Calculated properties

| compound | space group | system | theory | result |
|---|---|---|---|---|
| Ca0.9Ba0.1MoO4 | I41/a | random alloy | r2SCAN meta-GGA | mean Ba–O NN distance 2.66 Å; mean Ca–O NN distance 2.47 Å |
| Ga0.733Ru0.267P | F-43m | random alloy | r2SCAN meta-GGA | mean Ga–P NN distance 2.36 Å; mean Ru–P NN distance 2.26 Å |
| Mn0.75Sc0.25S | Fm-3m | random alloy | r2SCAN meta-GGA | mean Sc–S NN distance 2.61 Å; mean Mn–S NN distance 2.59 Å |
| Ti2Al0.5Sn0.5C | P63/mmc | random alloy | r2SCAN meta-GGA | mean Ti–Al NN distance 2.91 Å; mean Ti–Sn NN distance 2.93 Å; mean nearest-neighbour Al–Al distance 3.02 Å; mean Al–Sn NN distance 3.10 Å; mean nearest-neighbour Sn–Sn distance 3.20 Å |
| SrV0.25Ge0.75O3 | Pm-3m | random alloy | r2SCAN+U | mean V–O NN distance 1.94 Å; mean Ge–O NN distance 1.90 Å |
| Ti0.75Nb2.25Se4 | P63/m | random alloy | r2SCAN meta-GGA | mean nearest-neighbour Nb–Nb distance 2.88 Å; mean Nb–Ti NN distance 3.05 Å; mean Nb–Se NN distance 2.67 Å; mean nearest-neighbour Ti–Ti distance 3.16 Å; mean Ti–Se NN distance 2.62 Å |
| CdGeAsP | I-42d | random alloy | r2SCAN+rVV10 | mean Cd–As NN distance 2.63 Å; mean Cd–P NN distance 2.56 Å; mean Ge–As NN distance 2.42 Å; mean Ge–P NN distance 2.34 Å |
| Sn0.05Zr0.95O2 | P21/c | random alloy | r2SCAN meta-GGA | mean Zr–O NN distance 2.16 Å; mean Sn–O NN distance 2.15 Å |
| Mg0.625Ni0.375O | Fm-3m | random alloy | r2SCAN+U | mean Ni–O NN distance 2.10 Å; mean Mg–O NN distance 2.09 Å |
| PdSi0.5Ge0.5 | Pnma | random alloy | r2SCAN meta-GGA | mean Pd–Ge NN distance 2.58 Å; mean Pd–Si NN distance 2.52 Å; mean nearest-neighbour Ge–Ge distance 2.88 Å; mean Ge–Si NN distance 2.87 Å; mean nearest-neighbour Si–Si distance 2.84 Å |
| Mg0.511Pb0.489Se | Fm-3m | random alloy | r2SCAN+rVV10 | mean Pb–Se NN distance 3.03 Å; mean Mg–Se NN distance 2.82 Å |
| Ta0.75Nb0.25S2 | P63/mmc | random alloy | r2SCAN+rVV10 | mean Nb–S NN distance 2.48 Å; mean Ta–S NN distance 2.47 Å |